Within r2SCAN+rVV10//rev-vdW-DF2, CH3OH* decomposition into CH3* and OH* on the Rh(111) surface carrying 1.3 acac groups per nm² (1.57 nm² cell, acac: acetylacetonate) (remark: the same calculation in rev-vdW-DF2 missed its lab check on clean surfaces' barriers; the slab's lower magnetic state isn't used; the clean surface's cell may differ in width) is found to have a transition-state energy relative to that on the clean surface, both referenced to the gas phase of -0.07 eV.
Within PBEsol ΔSCF on r2SCAN+rVV10 geometries, an N atom (bonded to 2 C and Mo, and to Si of the surface) of intact adsorbed Mo(NtBu)2(NMe2)2 on a-SiO2 (4.1 F/nm²) (coverage 0.69 × 10¹⁴ cm⁻²) (remark: its lab check passed, but had no case like this; one small patch, and a learned potential made the glass; the surface is metastable, as it has a lower form) is found to have a binding energy Eb of the nitrogen 1s level with respect to the vacuum level of the surface without adsorbates (calibrated to one measured line) of 405.02 eV.